* Y4Hf3O12 (space group P-1), (001) surface, ending in 2 O over Hf, from the bulk band edges: r2SCAN ionization potential 7.07 eV